Computed values

Calculations on an O atom (neighbours Ga at 1.92 Å (which has 4 O), Zn at 2.16 Å (5 O), In at 2.24 Å (6 O), In at 2.28 Å (6 O); 2.48 Å from the defect) at interstitial H (charge 0; as H on metal; nearest metals Zn at 1.7 Å, In at 2.7 Å, In at 2.9 Å, Zn at 2.9 Å and In at 3.5 Å) in amorphous In-Ga-Zn oxide (In:Ga:Zn = 5:1:3) with HSE06 on r²SCAN geometries (remark: a learned potential made the glass; the structure isn't a minimum in HSE06; this form is never the stable one in HSE06) yield a ¹⁷O Fermi contact term of -43.8 MHz, a smallest-magnitude principal value of the ¹⁷O hyperfine tensor of -29.9 MHz, a principal ¹⁷O hyperfine coupling constant of intermediate magnitude of -30.1 MHz and a largest-magnitude ¹⁷O A-tensor principal component of -71.2 MHz.

Calculations on an O atom (neighbours Zn at 1.92 Å (which has 4 O), In at 2.20 Å (6 O), In at 2.24 Å (6 O), In at 2.24 Å (6 O); 2.43 Å from the defect) at interstitial H (charge 0; as H on metal; nearest metals Zn at 1.8 Å, Zn at 1.8 Å, In at 3.6 Å, In at 3.6 Å and Zn at 3.6 Å) in indium zinc oxide (amorphous, 1 In per 1 Zn) with LAK on r²SCAN geometries (remark: a learned potential made the glass; this form is never the stable one in HSE06) yield a ¹⁷O Fermi contact term of -47.5 MHz, a smallest-magnitude principal value of the ¹⁷O hyperfine tensor of -30.4 MHz, a principal ¹⁷O hyperfine coupling constant of intermediate magnitude of -30.5 MHz and a largest-magnitude ¹⁷O A-tensor principal component of -81.6 MHz.

With r²SCAN, we obtain for an O atom (neighbours Ga at 1.84 Å (which has 4 O), Zn at 1.93 Å (4 O), In at 2.14 Å (5 O); H at 2.13 Å; 2.13 Å from the defect) at an O vacancy holding two H (charge +1; as two H on metals; the missing O was bonded to 2 In and 2 Zn; nearest metals Zn at 2.0 Å, In at 2.0 Å, Zn at 2.2 Å, In at 2.9 Å and Ga at 3.0 Å) in amorphous indium gallium zinc oxide with an atomic ratio of In:Ga:Zn = 1:1:4 (remark: a learned potential made the glass; the structure isn't a minimum in HSE06; this form is never the stable one in HSE06) a ¹⁷O Fermi contact term of -38.6 MHz, a smallest-magnitude principal value of the ¹⁷O hyperfine tensor of -17.5 MHz, a principal ¹⁷O hyperfine coupling constant of intermediate magnitude of -17.7 MHz and a largest-magnitude ¹⁷O A-tensor principal component of -80.6 MHz.

Calculations on an O atom (neighbours Ga at 1.94 Å (which has 5 O), Ga at 1.97 Å (4 O), Ga at 2.13 Å (5 O), Zn at 2.28 Å (4 O); 1.9 Å from the defect) at an O vacancy (charge +1; the missing O was bonded to 1 Ga and 3 Zn; nearest metals Zn at 1.9 Å, Zn at 2.0 Å, Zn at 2.1 Å, Ga at 2.1 Å and Ga at 3.2 Å) in gallium zinc oxide (amorphous, 1 Ga per 1 Zn) with HSE06 on r²SCAN geometries (remark: not checked against measurements; a learned potential made the glass; this form is never the stable one in HSE06) yield a ¹⁷O Fermi contact term of -92.0 MHz, a smallest-magnitude principal value of the ¹⁷O hyperfine tensor of -81.0 MHz, a principal ¹⁷O hyperfine coupling constant of intermediate magnitude of -82.0 MHz and a largest-magnitude ¹⁷O A-tensor principal component of -112 MHz.

Calculations on an O atom (neighbours Ga at 1.85 Å (which has 5 O), Zn at 2.07 Å (5 O), In at 2.12 Å (6 O); H at 2.16 Å; 2.16 Å from the defect) at interstitial H (charge 0; as H on metal; nearest metals Zn at 1.8 Å, Ga at 2.2 Å, Zn at 2.4 Å, Zn at 2.6 Å and Ga at 2.7 Å) in InGaZnO4 quenched into the amorphous state at 3 K ps⁻¹ with LAK on r²SCAN geometries (remark: a learned potential made the glass; this form is never the stable one in HSE06) yield a ¹⁷O Fermi contact term of -44.0 MHz, a smallest-magnitude principal value of the ¹⁷O hyperfine tensor of -16.2 MHz, a principal ¹⁷O hyperfine coupling constant of intermediate magnitude of -17.0 MHz and a largest-magnitude ¹⁷O A-tensor principal component of -98.8 MHz.

Calculations on an O atom (neighbours Zn at 1.92 Å (which has 4 O), In at 2.03 Å (4 O), In at 2.09 Å (6 O); 3.18 Å from the defect) at an O vacancy (charge +1; the missing O was bonded to 1 In and 2 Zn; nearest metals Zn at 1.6 Å, In at 2.0 Å, Zn at 2.5 Å, Zn at 3.3 Å and Zn at 3.4 Å) in amorphous In-Ga-Zn oxide (In:Ga:Zn = 2:1:3) with LAK on r²SCAN geometries (remark: not checked against measurements; a learned potential made the glass; the structure isn't a minimum in HSE06; it may ionize in a larger cell; this form is never the stable one in HSE06) yield a ¹⁷O Fermi contact term of -54.1 MHz, a smallest-magnitude principal value of the ¹⁷O hyperfine tensor of -40.9 MHz, a principal ¹⁷O hyperfine coupling constant of intermediate magnitude of -41.0 MHz and a largest-magnitude ¹⁷O A-tensor principal component of -80.4 MHz.

Calculations on an O atom (neighbours In at 2.16 Å (which has 4 O), In at 2.23 Å (6 O), In at 2.32 Å (6 O), In at 2.34 Å (6 O); 4.51 Å from the defect) at an O vacancy holding one H (charge 0; as H on metal; the missing O was bonded to 4 In; nearest metals In at 2.0 Å, In at 2.2 Å, In at 2.2 Å, In at 2.7 Å and Zn at 3.6 Å) in indium zinc oxide (amorphous, 2 In per 1 Zn) with r²SCAN (remark: not checked against measurements; a learned potential made the glass; it may ionize in a larger cell; this form is never the stable one in HSE06) yield a ¹⁷O Fermi contact term of -57.5 MHz, a smallest-magnitude principal value of the ¹⁷O hyperfine tensor of -44.5 MHz, a principal ¹⁷O hyperfine coupling constant of intermediate magnitude of -44.8 MHz and a largest-magnitude ¹⁷O A-tensor principal component of -83.3 MHz.

With r²SCAN, we obtain for an O atom (neighbours Ga at 1.87 Å (which has 3 O), Ga at 1.94 Å (5 O), In at 2.27 Å (5 O); 3.38 Å from the defect) at an O vacancy (charge +1; the missing O was bonded to 1 In and 2 Ga; nearest metals Ga at 1.9 Å, Ga at 2.0 Å, In at 2.5 Å, In at 2.9 Å and Ga at 3.2 Å) in indium gallium oxide (amorphous, 1 In per 1 Ga) (remark: not checked against measurements; a learned potential made the glass; it may ionize in a larger cell; this form is never the stable one in HSE06) a ¹⁷O Fermi contact term of -37.3 MHz, a smallest-magnitude principal value of the ¹⁷O hyperfine tensor of -25.4 MHz, a principal ¹⁷O hyperfine coupling constant of intermediate magnitude of -25.8 MHz and a largest-magnitude ¹⁷O A-tensor principal component of -60.7 MHz.

Calculations on an O atom (neighbours In at 2.04 Å (which has 5 O), In at 2.14 Å (6 O), In at 2.17 Å (5 O); 5.48 Å from the defect) at an O vacancy holding one H (charge 0; as H on metal; the missing O was bonded to 2 In and 2 Ga; nearest metals Ga at 2.0 Å, In at 2.3 Å, Ga at 2.4 Å, In at 2.4 Å and Ga at 3.4 Å) in indium gallium oxide (amorphous, 3 In per 1 Ga) with LAK on r²SCAN geometries (remark: not checked against measurements; a learned potential made the glass; it may ionize in a larger cell; this form is never the stable one in HSE06) yield a ¹⁷O Fermi contact term of -65.7 MHz, a smallest-magnitude principal value of the ¹⁷O hyperfine tensor of -56.9 MHz, a principal ¹⁷O hyperfine coupling constant of intermediate magnitude of -57.0 MHz and a largest-magnitude ¹⁷O A-tensor principal component of -83.3 MHz.

With HSE06 on r²SCAN geometries, we obtain for an O atom (neighbours Ga at 1.97 Å (which has 5 O), Ga at 2.07 Å (4 O), Zn at 2.14 Å (4 O), In at 2.14 Å (4 O); 2.35 Å from the defect) with the most spin in its sphere at an O vacancy (charge +1; the missing O was bonded to 1 In, 1 Ga and 1 Zn; nearest metals Ga at 1.7 Å, Zn at 1.9 Å, In at 2.1 Å, Zn at 3.3 Å and In at 3.4 Å) in amorphous indium gallium zinc oxide with an atomic ratio of In:Ga:Zn = 2:1:2 (remark: not checked against measurements; a learned potential made the glass; this form is never the stable one in HSE06) a ¹⁷O Fermi contact term of -109 MHz, a smallest-magnitude principal value of the ¹⁷O hyperfine tensor of -91.0 MHz, a principal ¹⁷O hyperfine coupling constant of intermediate magnitude of -93.0 MHz and a largest-magnitude ¹⁷O A-tensor principal component of -141 MHz.

With r²SCAN, we obtain for an O atom (neighbours Ga at 1.86 Å (which has 3 O), Zn at 1.89 Å (4 O), In at 2.11 Å (5 O); 2.93 Å from the defect) at an O vacancy (charge +1; the missing O was bonded to 1 Ga and 3 Zn; nearest metals Ga at 1.7 Å, Zn at 2.1 Å, Zn at 2.4 Å, Zn at 2.7 Å and Zn at 3.3 Å) in amorphous indium gallium zinc oxide with an atomic ratio of In:Ga:Zn = 1:3:6 (remark: not checked against measurements; a learned potential made the glass; this form is never the stable one in HSE06) a ¹⁷O Fermi contact term of -68.5 MHz, a smallest-magnitude principal value of the ¹⁷O hyperfine tensor of -61.0 MHz, a principal ¹⁷O hyperfine coupling constant of intermediate magnitude of -61.6 MHz and a largest-magnitude ¹⁷O A-tensor principal component of -82.9 MHz.

Calculations on an O atom (neighbours Zn at 1.91 Å (which has 3 O), Zn at 2.01 Å (4 O), Zn at 2.05 Å (4 O), Zn at 2.08 Å (4 O); 3.82 Å from the defect) at an O vacancy holding one H (charge 0; as H on metal; the missing O was bonded to 5 Zn; nearest metals Zn at 2.0 Å, Zn at 2.2 Å, Zn at 2.2 Å, Zn at 2.4 Å and Zn at 2.4 Å) in gallium zinc oxide (amorphous, 1 Ga per 5 Zn) with LAK on r²SCAN geometries (remark: not checked against measurements; a learned potential made the glass; it may ionize in a larger cell; this form is never the stable one in HSE06) yield a ¹⁷O Fermi contact term of -49.8 MHz, a smallest-magnitude principal value of the ¹⁷O hyperfine tensor of -39.7 MHz, a principal ¹⁷O hyperfine coupling constant of intermediate magnitude of -40.0 MHz and a largest-magnitude ¹⁷O A-tensor principal component of -69.7 MHz.

Calculations on an O atom (neighbours Zn at 1.98 Å (which has 5 O), In at 2.07 Å (6 O), In at 2.08 Å (4 O); 2.6 Å from the defect) at an O vacancy holding one H (charge 0; as H on metal; the missing O was bonded to 3 In and 1 Zn; nearest metals Ga at 1.7 Å, In at 1.8 Å, In at 2.3 Å, Zn at 2.9 Å and In at 3.6 Å) in amorphous indium gallium zinc oxide with an atomic ratio of In:Ga:Zn = 2:1:1 with r²SCAN (remark: not checked against measurements; a learned potential made the glass; this form is never the stable one in HSE06) yield a ¹⁷O Fermi contact term of -49.0 MHz, a smallest-magnitude principal value of the ¹⁷O hyperfine tensor of -36.7 MHz, a principal ¹⁷O hyperfine coupling constant of intermediate magnitude of -37.4 MHz and a largest-magnitude ¹⁷O A-tensor principal component of -73.0 MHz.

With r²SCAN, we obtain for an O atom (neighbours Ga at 1.86 Å (which has 4 O), Ga at 1.91 Å (3 O), In at 2.13 Å (5 O); 2.87 Å from the defect) at an O vacancy (charge +1; the missing O was bonded to 2 Ga and 1 Zn; nearest metals Ga at 1.8 Å, Zn at 2.0 Å, In at 2.5 Å, Ga at 3.0 Å and Zn at 3.2 Å) in amorphous In-Ga-Zn oxide (In:Ga:Zn = 2:3:1) (remark: not checked against measurements; a learned potential made the glass; it may ionize in a larger cell; this form is never the stable one in HSE06) a ¹⁷O Fermi contact term of -100 MHz, a smallest-magnitude principal value of the ¹⁷O hyperfine tensor of -91.0 MHz, a principal ¹⁷O hyperfine coupling constant of intermediate magnitude of -91.0 MHz and a largest-magnitude ¹⁷O A-tensor principal component of -117 MHz.

Calculations on an O atom (neighbours Ga at 1.89 Å (which has 4 O), In at 2.08 Å (5 O), In at 2.21 Å (6 O); H at 1.86 Å; 1.86 Å from the defect) at interstitial H (charge 0; as H on metal; nearest metals In at 2.0 Å, In at 2.2 Å, Ga at 2.3 Å, In at 2.5 Å and In at 3.3 Å) in amorphous indium gallium zinc oxide with an atomic ratio of In:Ga:Zn = 4:2:3 with HSE06 on r²SCAN geometries (remark: a learned potential made the glass; this form is never the stable one in HSE06) yield a ¹⁷O Fermi contact term of -69.0 MHz, a smallest-magnitude principal value of the ¹⁷O hyperfine tensor of -34.0 MHz, a principal ¹⁷O hyperfine coupling constant of intermediate magnitude of -35.0 MHz and a largest-magnitude ¹⁷O A-tensor principal component of -138 MHz.

With r²SCAN, we obtain for an O atom (neighbours Ga at 1.86 Å (which has 4 O), In at 2.12 Å (5 O), In at 2.13 Å (5 O); 2.89 Å from the defect) at an O vacancy (charge +1; the missing O was bonded to 2 In and 2 Zn; nearest metals Zn at 1.8 Å, In at 2.2 Å, In at 2.5 Å, Zn at 2.6 Å and Ga at 3.3 Å) in amorphous indium gallium zinc oxide with an atomic ratio of In:Ga:Zn = 1:1:2 (remark: not checked against measurements; a learned potential made the glass; this form is never the stable one in HSE06) a ¹⁷O Fermi contact term of -82.0 MHz, a smallest-magnitude principal value of the ¹⁷O hyperfine tensor of -69.0 MHz, a principal ¹⁷O hyperfine coupling constant of intermediate magnitude of -70.0 MHz and a largest-magnitude ¹⁷O A-tensor principal component of -107 MHz.

Calculations on an O atom (neighbours Ga at 1.87 Å (which has 3 O), Ga at 1.88 Å (5 O), Ga at 1.95 Å (5 O); 2.82 Å from the defect) at an O vacancy holding one H (charge 0; as H on metal; the missing O was bonded to 3 Ga; nearest metals Ga at 1.7 Å, Ga at 1.8 Å, Ga at 2.0 Å, Ga at 3.2 Å and Ga at 3.5 Å) in gallium zinc oxide (amorphous, 5 Ga per 1 Zn) with HSE06 on r²SCAN geometries (remark: not checked against measurements; a learned potential made the glass; this form is never the stable one in HSE06) yield a ¹⁷O Fermi contact term of -81.2 MHz, a smallest-magnitude principal value of the ¹⁷O hyperfine tensor of -73.3 MHz, a principal ¹⁷O hyperfine coupling constant of intermediate magnitude of -73.7 MHz and a largest-magnitude ¹⁷O A-tensor principal component of -96.7 MHz.

Calculations on an O atom (neighbours Zn at 1.96 Å (which has 4 O), In at 2.10 Å (4 O), In at 2.16 Å (6 O), Ga at 2.19 Å (5 O); 3.34 Å from the defect) at an O vacancy (charge +1; the missing O was bonded to 1 In and 3 Zn; nearest metals Zn at 1.8 Å, In at 2.0 Å, Zn at 2.5 Å, Zn at 2.8 Å and Zn at 3.7 Å) in amorphous indium gallium zinc oxide with an atomic ratio of In:Ga:Zn = 5:1:6 with LAK on r²SCAN geometries (remark: not checked against measurements; a learned potential made the glass; it may ionize in a larger cell; this form is never the stable one in HSE06) yield a ¹⁷O Fermi contact term of -62.0 MHz, a smallest-magnitude principal value of the ¹⁷O hyperfine tensor of -44.0 MHz, a principal ¹⁷O hyperfine coupling constant of intermediate magnitude of -44.0 MHz and a largest-magnitude ¹⁷O A-tensor principal component of -99.0 MHz.

With HSE06 on r²SCAN geometries, we obtain for an O atom (neighbours Ga at 1.85 Å (which has 4 O), Ga at 1.95 Å (5 O), In at 2.11 Å (5 O); 2.94 Å from the defect) at an O vacancy (charge +1; the missing O was bonded to 1 In and 2 Ga; nearest metals Ga at 1.8 Å, Ga at 2.0 Å, In at 2.1 Å, Ga at 3.6 Å and Ga at 3.6 Å) in indium gallium oxide (amorphous, 1 In per 5 Ga) (remark: not checked against measurements; a learned potential made the glass; this form is never the stable one in HSE06) a ¹⁷O Fermi contact term of -64.1 MHz, a smallest-magnitude principal value of the ¹⁷O hyperfine tensor of -55.0 MHz, a principal ¹⁷O hyperfine coupling constant of intermediate magnitude of -56.1 MHz and a largest-magnitude ¹⁷O A-tensor principal component of -81.3 MHz.

With r²SCAN, we obtain for an O atom (neighbours Ga at 1.92 Å (which has 3 O), Zn at 1.95 Å (4 O), In at 2.06 Å (4 O), In at 2.31 Å (5 O); 2.47 Å from the defect) at an O vacancy (charge +1; the missing O was bonded to 2 In, 1 Ga and 1 Zn; nearest metals Ga at 1.6 Å, In at 2.2 Å, In at 2.3 Å, Zn at 2.6 Å and Ga at 3.2 Å) in amorphous indium gallium zinc oxide with an atomic ratio of In:Ga:Zn = 3:1:1 (remark: not checked against measurements; a learned potential made the glass; the structure isn't a minimum in HSE06; it may ionize in a larger cell; this form is never the stable one in HSE06) a ¹⁷O Fermi contact term of -78.0 MHz, a smallest-magnitude principal value of the ¹⁷O hyperfine tensor of -66.0 MHz, a principal ¹⁷O hyperfine coupling constant of intermediate magnitude of -66.0 MHz and a largest-magnitude ¹⁷O A-tensor principal component of -102 MHz.

With HSE06 on r²SCAN geometries, we obtain for an O atom (neighbours In at 2.07 Å (which has 4 O), In at 2.11 Å (4 O), In at 2.29 Å (6 O); 3.65 Å from the defect) at an O vacancy (charge +1; the missing O was bonded to 1 In, 2 Ga and 1 Zn; nearest metals In at 2.0 Å, Ga at 2.0 Å, Zn at 2.5 Å, Ga at 2.5 Å and Ga at 3.5 Å) in amorphous indium gallium zinc oxide with an atomic ratio of In:Ga:Zn = 3:2:1 (remark: not checked against measurements; a learned potential made the glass; this form is never the stable one in HSE06) a ¹⁷O Fermi contact term of -26.1 MHz, a smallest-magnitude principal value of the ¹⁷O hyperfine tensor of -11.0 MHz, a principal ¹⁷O hyperfine coupling constant of intermediate magnitude of -11.4 MHz and a largest-magnitude ¹⁷O A-tensor principal component of -56.0 MHz.

Calculations on an O atom (neighbours Ga at 1.84 Å (which has 3 O), Ga at 1.84 Å (4 O), Ga at 2.06 Å (5 O); 2.89 Å from the defect) at an O vacancy (charge +1; the missing O was bonded to 1 In and 2 Ga; nearest metals Ga at 1.5 Å, Ga at 1.8 Å, In at 2.2 Å, Ga at 3.4 Å and In at 3.4 Å) in amorphous indium gallium zinc oxide with an atomic ratio of In:Ga:Zn = 1:4:1 with r²SCAN (remark: not checked against measurements; a learned potential made the glass; this form is never the stable one in HSE06) yield a ¹⁷O Fermi contact term of -48.0 MHz, a smallest-magnitude principal value of the ¹⁷O hyperfine tensor of -38.0 MHz, a principal ¹⁷O hyperfine coupling constant of intermediate magnitude of -38.7 MHz and a largest-magnitude ¹⁷O A-tensor principal component of -67.4 MHz.

Calculations on an O atom (neighbours Ga at 1.87 Å (which has 4 O), Zn at 1.97 Å (2 O), Zn at 1.99 Å (4 O), Zn at 2.17 Å (4 O); 2.87 Å from the defect) at an O vacancy (charge +1; the missing O was bonded to 1 Ga and 2 Zn; nearest metals Zn at 1.5 Å, Ga at 2.0 Å, Zn at 2.8 Å, Ga at 3.0 Å and Zn at 3.1 Å) in gallium zinc oxide (amorphous, 2 Ga per 1 Zn) with r²SCAN (remark: not checked against measurements; a learned potential made the glass; this form is never the stable one in HSE06) yield a ¹⁷O Fermi contact term of -68.2 MHz, a smallest-magnitude principal value of the ¹⁷O hyperfine tensor of -57.0 MHz, a principal ¹⁷O hyperfine coupling constant of intermediate magnitude of -57.3 MHz and a largest-magnitude ¹⁷O A-tensor principal component of -90.3 MHz.

With LAK on r²SCAN geometries, we obtain for an O atom (neighbours Ga at 1.86 Å (which has 3 O), Ga at 1.92 Å (4 O), In at 2.19 Å (5 O); H at 2.24 Å; 1.88 Å from the defect) at an O vacancy holding one H (charge 0; as H on metal; the missing O was bonded to 3 Ga; nearest metals Ga at 1.9 Å, Ga at 1.9 Å, Ga at 2.5 Å, Ga at 3.3 Å and Ga at 3.3 Å) in amorphous indium gallium zinc oxide with an atomic ratio of In:Ga:Zn = 1:3:2 (remark: not checked against measurements; a learned potential made the glass; this form is never the stable one in HSE06) a ¹⁷O Fermi contact term of -76.2 MHz, a smallest-magnitude principal value of the ¹⁷O hyperfine tensor of -65.0 MHz, a principal ¹⁷O hyperfine coupling constant of intermediate magnitude of -65.3 MHz and a largest-magnitude ¹⁷O A-tensor principal component of -98.4 MHz.

With LAK on r²SCAN geometries, we obtain for an O atom (neighbours Ga at 1.85 Å (which has 4 O), Ga at 1.90 Å (3 O), Zn at 1.94 Å (5 O); 3.06 Å from the defect) at an O vacancy (charge +1; the missing O was bonded to 1 Ga and 3 Zn; nearest metals Ga at 2.0 Å, Zn at 2.2 Å, Zn at 2.3 Å, Zn at 2.7 Å and Zn at 3.3 Å) in gallium zinc oxide (amorphous, 1 Ga per 2 Zn) (remark: not checked against measurements; a learned potential made the glass; this form is never the stable one in HSE06) a ¹⁷O Fermi contact term of -63.8 MHz, a smallest-magnitude principal value of the ¹⁷O hyperfine tensor of -54.5 MHz, a principal ¹⁷O hyperfine coupling constant of intermediate magnitude of -54.6 MHz and a largest-magnitude ¹⁷O A-tensor principal component of -82.4 MHz.

With LAK on r²SCAN geometries, we obtain for an O atom (neighbours Ga at 1.89 Å (which has 4 O), Ga at 1.89 Å (4 O), Ga at 1.90 Å (3 O); 2.52 Å from the defect) at an O vacancy holding one H (charge 0; as H on metal; the missing O was bonded to 3 Ga; nearest metals Ga at 1.7 Å, Ga at 1.9 Å, Ga at 2.5 Å, Ga at 3.3 Å and Ga at 3.3 Å) in Ga2O3 in the amorphous phase (remark: not checked against measurements; a learned potential made the glass; this form is never the stable one in HSE06) a ¹⁷O Fermi contact term of -67.4 MHz, a smallest-magnitude principal value of the ¹⁷O hyperfine tensor of -58.4 MHz, a principal ¹⁷O hyperfine coupling constant of intermediate magnitude of -58.6 MHz and a largest-magnitude ¹⁷O A-tensor principal component of -85.3 MHz.

With r²SCAN, we obtain for an O atom (neighbours Zn at 1.94 Å (which has 3 O), Zn at 2.06 Å (4 O), In at 2.11 Å (5 O), In at 2.22 Å (5 O); 2.9 Å from the defect) at an O vacancy (charge +1; the missing O was bonded to 1 In and 3 Zn; nearest metals Zn at 1.9 Å, Zn at 2.0 Å, Zn at 2.4 Å, In at 2.6 Å and Zn at 3.1 Å) in indium zinc oxide (amorphous, 1 In per 3 Zn) (remark: not checked against measurements; a learned potential made the glass; it may ionize in a larger cell; this form is never the stable one in HSE06) a ¹⁷O Fermi contact term of -46.8 MHz, a smallest-magnitude principal value of the ¹⁷O hyperfine tensor of -41.0 MHz, a principal ¹⁷O hyperfine coupling constant of intermediate magnitude of -41.4 MHz and a largest-magnitude ¹⁷O A-tensor principal component of -58.1 MHz.

Calculations on an O atom (neighbours In at 2.12 Å (which has 5 O), In at 2.15 Å (5 O), In at 2.15 Å (4 O), In at 2.52 Å (6 O); 2.73 Å from the defect) at an O vacancy (charge +1; the missing O was bonded to 3 In; nearest metals In at 1.9 Å, In at 2.0 Å, In at 2.9 Å, In at 3.6 Å and In at 3.7 Å) in In2O3 in the amorphous phase with LAK on r²SCAN geometries (remark: not checked against measurements; a learned potential made the glass; it may ionize in a larger cell; this form is never the stable one in HSE06) yield a ¹⁷O Fermi contact term of -62.4 MHz, a smallest-magnitude principal value of the ¹⁷O hyperfine tensor of -54.2 MHz, a principal ¹⁷O hyperfine coupling constant of intermediate magnitude of -54.5 MHz and a largest-magnitude ¹⁷O A-tensor principal component of -78.4 MHz.

With HSE06 on r²SCAN geometries, we obtain for an O atom (neighbours Zn at 2.04 Å (which has 5 O), In at 2.10 Å (5 O), In at 2.15 Å (6 O); 3.18 Å from the defect) at an O vacancy (charge +1; the missing O was bonded to 2 In and 1 Zn; nearest metals Zn at 1.7 Å, In at 2.1 Å, In at 2.1 Å, Zn at 2.9 Å and Zn at 3.2 Å) in amorphous In-Zn oxide (In:Zn = 1:2) (remark: not checked against measurements; a learned potential made the glass; this form is never the stable one in HSE06) a ¹⁷O Fermi contact term of -30.5 MHz, a smallest-magnitude principal value of the ¹⁷O hyperfine tensor of -17.1 MHz, a principal ¹⁷O hyperfine coupling constant of intermediate magnitude of -17.4 MHz and a largest-magnitude ¹⁷O A-tensor principal component of -56.9 MHz.

With LAK on r²SCAN geometries, we obtain for an O atom (neighbours Ga at 1.89 Å (which has 4 O), Ga at 2.01 Å (5 O), In at 2.16 Å (5 O), In at 2.37 Å (3 O); 4.93 Å from the defect) at an O vacancy holding one H (charge 0; as H on metal; the missing O was bonded to 2 In and 1 Ga; nearest metals Ga at 1.6 Å, In at 2.2 Å, In at 2.7 Å, Ga at 3.1 Å and Ga at 3.4 Å) in amorphous In-Ga oxide (In:Ga = 1:2) (remark: not checked against measurements; a learned potential made the glass; this form is never the stable one in HSE06) a ¹⁷O Fermi contact term of -77.0 MHz, a smallest-magnitude principal value of the ¹⁷O hyperfine tensor of -67.0 MHz, a principal ¹⁷O hyperfine coupling constant of intermediate magnitude of -67.0 MHz and a largest-magnitude ¹⁷O A-tensor principal component of -98.0 MHz.

With r²SCAN, we obtain for an O atom (neighbours Zn at 1.95 Å (which has 4 O), Ga at 2.14 Å (5 O), In at 2.19 Å (6 O), In at 2.24 Å (6 O); H at 2.24 Å; 2.24 Å from the defect) at interstitial H (charge 0; as H on metal; nearest metals Zn at 1.7 Å, In at 2.6 Å, In at 2.7 Å, Zn at 3.0 Å and Ga at 3.0 Å) in amorphous indium gallium zinc oxide with an atomic ratio of In:Ga:Zn = 3:1:2 (remark: a learned potential made the glass; the structure isn't a minimum in HSE06; this form is never the stable one in HSE06) a ¹⁷O Fermi contact term of -35.6 MHz, a smallest-magnitude principal value of the ¹⁷O hyperfine tensor of -19.0 MHz, a principal ¹⁷O hyperfine coupling constant of intermediate magnitude of -19.4 MHz and a largest-magnitude ¹⁷O A-tensor principal component of -68.3 MHz.

With HSE06 on r²SCAN geometries, we obtain for an O atom (neighbours Zn at 2.02 Å (which has 4 O), Zn at 2.11 Å (3 O), In at 2.21 Å (5 O), In at 2.29 Å (5 O); 2.33 Å from the defect) at an O vacancy (charge +1; the missing O was bonded to 1 In and 3 Zn; nearest metals Zn at 1.7 Å, Zn at 2.3 Å, Zn at 2.4 Å, In at 2.6 Å and Zn at 3.3 Å) in indium zinc oxide (amorphous, 1 In per 5 Zn) (remark: not checked against measurements; a learned potential made the glass; this form is never the stable one in HSE06) a ¹⁷O Fermi contact term of -87.0 MHz, a smallest-magnitude principal value of the ¹⁷O hyperfine tensor of -70.0 MHz, a principal ¹⁷O hyperfine coupling constant of intermediate magnitude of -71.0 MHz and a largest-magnitude ¹⁷O A-tensor principal component of -120 MHz.